With DFT-r2SCAN, we obtain for indium oxide [#148] an electrons per atom (filled shells, In 5s) of 0.6, a band centre from the valence band top (filled shells, In 5s) of -4.29 eV, an electrons per atom (filled shells, In 5p) of 0.7, a band centre from the valence band top (filled shells, In 5p) of -2.56 eV, an electrons per atom (filled shells, O 2p) of 4.9 and a band centre from the valence band top (filled shells, O 2p) of -1.68 eV.
With DFT-r2SCAN, we obtain for Ni₅Rh₄Ir [#12] an electrons per atom (filled shells, Ni 3d) of 8.7, a band centre from the Fermi level (filled shells, Ni 3d) of -2.25 eV, an electrons per atom (filled shells, Rh 4d) of 8.3, a band centre from the Fermi level (filled shells, Rh 4d) of -3.12 eV, an electrons per atom (filled shells, Ir 5d) of 7.9 and a band centre from the Fermi level (filled shells, Ir 5d) of -3.64 eV.
With DFT-r2SCAN, we obtain for Pd₅Pt₄In₄ [#87] an electrons per atom (filled shells, In 5p) of 2.0 and a band centre from the Fermi level (filled shells, In 5p) of -4.17 eV.
Calculations on ScTa₂C₂ [#15] with DFT-r2SCAN yield an electrons per atom (filled shells, Sc 3d) of 1.8, a band centre from the Fermi level (filled shells, Sc 3d) of -2.64 eV, an electrons per atom (filled shells, Ta 5d) of 3.8, a band centre from the Fermi level (filled shells, Ta 5d) of -3.24 eV, an electrons per atom (filled shells, C 2p) of 3.3 and a band centre from the Fermi level (filled shells, C 2p) of -4.01 eV.
With DFT-r2SCAN, we obtain for HfZrTiNi₂Pd₂As₄ [#6] an electrons per atom (filled shells, As 4p) of 3.8 and a band centre from the Fermi level (filled shells, As 4p) of -4.31 eV.
Calculations on Ba₅Si₂Bi [#140] with DFT-r2SCAN yield an electrons per atom (filled shells, Bi 6p) of 4.9 and a band centre from the Fermi level (filled shells, Bi 6p) of -2.09 eV.
With DFT-r2SCAN, we obtain for Y₂ScPd [#123] an electrons per atom (filled shells, Y 4d) of 2.1, a band centre from the Fermi level (filled shells, Y 4d) of -1.62 eV, an electrons per atom (filled shells, Sc 3d) of 1.7, a band centre from the Fermi level (filled shells, Sc 3d) of -0.81 eV, an electrons per atom (filled shells, Pd 4d) of 9.3 and a band centre from the Fermi level (filled shells, Pd 4d) of -3.45 eV.
With DFT-r2SCAN, we obtain for LaTaVGe₂ [#119] an electrons per atom (filled shells, V 3d) of 3.9, a band centre from the Fermi level (filled shells, V 3d) of -1.32 eV, an electrons per atom (filled shells, Ge 4s) of 1.3, a band centre from the Fermi level (filled shells, Ge 4s) of -8.90 eV, an electrons per atom (filled shells, Ge 4p) of 3.0 and a band centre from the Fermi level (filled shells, Ge 4p) of -2.80 eV.
With DFT-r2SCAN, we obtain for Rb₂Na₂CmO₄ [#12] an electrons per atom (filled shells, Rb 4p) of 5.9, a band centre from the valence band top (filled shells, Rb 4p) of -11.01 eV, an electrons per atom (filled shells, Cm 6d) of 1.4, a band centre from the valence band top (filled shells, Cm 6d) of -2.57 eV, an electrons per atom (filled shells, Cm 5f) of 6.9 and a band centre from the valence band top (filled shells, Cm 5f) of -1.84 eV.
With r²SCAN+U, we obtain for MnGeF₄ [#31] an electrons per atom (filled shells, F 2p) of 5.7 and a band centre from the valence band top (filled shells, F 2p) of -4.27 eV.
With DFT-r2SCAN, we obtain for La₄Ce₃YN₈ [#166] an electrons per atom (filled shells, La 5d) of 1.5, a band centre from the Fermi level (filled shells, La 5d) of -2.52 eV, an electrons per atom (filled shells, La 4f) of 0.2, a band centre from the Fermi level (filled shells, La 4f) of -2.29 eV, an electrons per atom (filled shells, Ce 5d) of 1.6 and a band centre from the Fermi level (filled shells, Ce 5d) of -2.74 eV.
Calculations on WO₂(TeO₃) [#9] with DFT-r2SCAN yield an electrons per atom (filled shells, W 5d) of 3.1, a band centre from the valence band top (filled shells, W 5d) of -4.48 eV, an electrons per atom (filled shells, Te 5s) of 1.4, a band centre from the valence band top (filled shells, Te 5s) of -7.73 eV, an electrons per atom (filled shells, Te 5p) of 1.7 and a band centre from the valence band top (filled shells, Te 5p) of -4.52 eV.
Calculations on Sc₃Rh₃Ge₂As [#189] with DFT-r2SCAN yield an electrons per atom (filled shells, Ge 4p) of 3.2, a band centre from the Fermi level (filled shells, Ge 4p) of -3.04 eV, an electrons per atom (filled shells, As 4s) of 1.5, a band centre from the Fermi level (filled shells, As 4s) of -12.54 eV, an electrons per atom (filled shells, As 4p) of 3.6 and a band centre from the Fermi level (filled shells, As 4p) of -4.81 eV.
With DFT-r2SCAN, we obtain for perovskite gadolinium indate an electrons per atom (filled shells, Gd 5d) of 1.2, a band centre from the valence band top (filled shells, Gd 5d) of -2.34 eV, an electrons per atom (filled shells, Gd 4f) of 7.1, a band centre from the valence band top (filled shells, Gd 4f) of -2.41 eV, an electrons per atom (filled shells, In 5s) of 0.5 and a band centre from the valence band top (filled shells, In 5s) of -4.85 eV.
With DFT-r2SCAN, we obtain for PrPtSi [#109] an electrons per atom (filled shells, Pr 5d) of 2.1, a band centre from the Fermi level (filled shells, Pr 5d) of -2.62 eV, an electrons per atom (filled shells, Pt 5d) of 9.0, a band centre from the Fermi level (filled shells, Pt 5d) of -3.82 eV, an electrons per atom (filled shells, Si 3p) of 3.0 and a band centre from the Fermi level (filled shells, Si 3p) of -2.90 eV.
Calculations on Sc₄AgAl₃ [#139] with DFT-r2SCAN yield an electrons per atom (filled shells, Sc 3d) of 1.9, a band centre from the Fermi level (filled shells, Sc 3d) of -1.73 eV, an electrons per atom (filled shells, Ag 4d) of 9.7, a band centre from the Fermi level (filled shells, Ag 4d) of -5.25 eV, an electrons per atom (filled shells, Al 3p) of 2.6 and a band centre from the Fermi level (filled shells, Al 3p) of -2.41 eV.
With DFT-r2SCAN, we obtain for YAl3C3 [P63/mmc] an electrons per atom (filled shells, Y 4d) of 1.9, an electrons per atom (filled shells, Al 3p) of 1.5, an electrons per atom (filled shells, C 2p) of 3.8 and a band centre from the valence band top (filled shells, C 2p) of -2.90 eV.
Calculations on Ba2Ag4Zn3Sn [P-4m2] with DFT-r2SCAN yield an electrons per atom (filled shells, Sn 5s) of 1.7, a band centre from the Fermi level (filled shells, Sn 5s) of -7.21 eV, an electrons per atom (filled shells, Sn 5p) of 3.6 and a band centre from the Fermi level (filled shells, Sn 5p) of -2.30 eV.
Calculations on ZrCrSi [P4/nmm] with DFT-r2SCAN yield an electrons per atom (filled shells, Zr 4d) of 3.1, a band centre from the Fermi level (filled shells, Zr 4d) of -2.05 eV, an electrons per atom (filled shells, Cr 3d) of 5.0, a band centre from the Fermi level (filled shells, Cr 3d) of -2.25 eV, an electrons per atom (filled shells, Si 3p) of 3.1 and a band centre from the Fermi level (filled shells, Si 3p) of -3.06 eV.
With DFT-r2SCAN, we obtain for FrLiZnS₂ [#119] an electrons per atom (filled shells, Zn 3d) of 10, a band centre from the valence band top (filled shells, Zn 3d) of -5.82 eV, an electrons per atom (filled shells, S 3p) of 5.3 and a band centre from the valence band top (filled shells, S 3p) of -1.45 eV.
With DFT-r2SCAN, we obtain for SrPtZnGa₂ [#119] an electrons per atom (filled shells, Pt 5d) of 9.1, a band centre from the Fermi level (filled shells, Pt 5d) of -3.30 eV, an electrons per atom (filled shells, Zn 3d) of 9.9, a band centre from the Fermi level (filled shells, Zn 3d) of -7.56 eV, an electrons per atom (filled shells, Ga 4s) of 1.4 and a band centre from the Fermi level (filled shells, Ga 4s) of -6.59 eV.
With DFT-r2SCAN, we obtain for Ba₃Au₈Ga₃ [#12] an electrons per atom (filled shells, Ga 4p) of 2.5 and a band centre from the Fermi level (filled shells, Ga 4p) of -3.22 eV.
With DFT-r2SCAN, we obtain for ScCuAuGa [#216] an electrons per atom (filled shells, Ga 4s) of 1.3, a band centre from the Fermi level (filled shells, Ga 4s) of -6.97 eV, an electrons per atom (filled shells, Ga 4p) of 2.8 and a band centre from the Fermi level (filled shells, Ga 4p) of -3.32 eV.
Calculations on CaEuFeSbO6 [Pm] with r²SCAN+U yield an electrons per atom (filled shells, Eu 5d) of 1.0, a band centre from the Fermi level (filled shells, Eu 5d) of -4.68 eV, an electrons per atom (filled shells, Eu 4f) of 6.5, a band centre from the Fermi level (filled shells, Eu 4f) of -0.67 eV, an electrons per atom (filled shells, Fe 3d) of 5.9 and a band centre from the Fermi level (filled shells, Fe 3d) of -5.67 eV.
Calculations on Rb₂PbCeS₄ [#10] with r²SCAN+rVV10 yield an electrons per atom (filled shells, Rb 4p) of 6.0, a band centre from the valence band top (filled shells, Rb 4p) of -10.65 eV, an electrons per atom (filled shells, Pb 6s) of 1.9, a band centre from the valence band top (filled shells, Pb 6s) of -6.36 eV, an electrons per atom (filled shells, Pb 6p) of 1.5 and an electrons per atom (filled shells, Ce 5d) of 2.1.
Calculations on SrNiPdAs2 [I4/mmm] with DFT-r2SCAN yield an electrons per atom (filled shells, Ni 3d) of 8.9, a band centre from the Fermi level (filled shells, Ni 3d) of -2.12 eV, an electrons per atom (filled shells, Pd 4d) of 9.3, a band centre from the Fermi level (filled shells, Pd 4d) of -2.86 eV, an electrons per atom (filled shells, As 4s) of 1.7 and a band centre from the Fermi level (filled shells, As 4s) of -11.33 eV.
With DFT-r2SCAN, we obtain for Hf₄ZnGaC₂ [#187] an electrons per atom (filled shells, Hf 5d) of 3.0, a band centre from the Fermi level (filled shells, Hf 5d) of -2.64 eV, an electrons per atom (filled shells, Zn 3d) of 9.9, a band centre from the Fermi level (filled shells, Zn 3d) of -6.83 eV, an electrons per atom (filled shells, Ga 4s) of 1.2 and a band centre from the Fermi level (filled shells, Ga 4s) of -5.89 eV.
With r²SCAN+rVV10, we obtain for Rb₃TeSe₂ [#189] an electrons per atom (filled shells, Rb 4p) of 6.0, a band centre from the valence band top (filled shells, Rb 4p) of -11.10 eV, an electrons per atom (filled shells, Te 5s) of 1.8, a band centre from the valence band top (filled shells, Te 5s) of -10.12 eV, an electrons per atom (filled shells, Te 5p) of 4.8 and a band centre from the valence band top (filled shells, Te 5p) of -1.49 eV.
Calculations on BN [P63/mmc] with r²SCAN+rVV10 yield an electrons per atom (filled shells, B 2p) of 1.3, a band centre from the valence band top (filled shells, B 2p) of -4.64 eV, an electrons per atom (filled shells, N 2p) of 4.2 and a band centre from the valence band top (filled shells, N 2p) of -4.61 eV.
With r²SCAN+rVV10, we obtain for Cs₃Sc₂CrTe₆ [#12] an electrons per atom (filled shells, Cs 5p) of 6.0, a band centre from the valence band top (filled shells, Cs 5p) of -9.41 eV, an electrons per atom (filled shells, Sc 3d) of 1.6, an electrons per atom (filled shells, Cr 3d) of 4.8, a band centre from the valence band top (filled shells, Cr 3d) of -2.10 eV and an electrons per atom (filled shells, Te 5s) of 1.8.
Calculations on Pd₈Bi₄Se [#25] with DFT-r2SCAN yield an electrons per atom (filled shells, Pd 4d) of 9.4, a band centre from the Fermi level (filled shells, Pd 4d) of -2.70 eV, an electrons per atom (filled shells, Bi 6s) of 1.8, a band centre from the Fermi level (filled shells, Bi 6s) of -11.03 eV, an electrons per atom (filled shells, Bi 6p) of 3.0 and a band centre from the Fermi level (filled shells, Bi 6p) of -3.73 eV.
With DFT-r2SCAN, we obtain for InGeO₃ [#162] an electrons per atom (filled shells, In 5s) of 0.5, a band centre from the valence band top (filled shells, In 5s) of -5.55 eV, an electrons per atom (filled shells, In 5p) of 0.7, a band centre from the valence band top (filled shells, In 5p) of -3.99 eV, an electrons per atom (filled shells, Ge 4s) of 0.8 and a band centre from the valence band top (filled shells, Ge 4s) of -7.43 eV.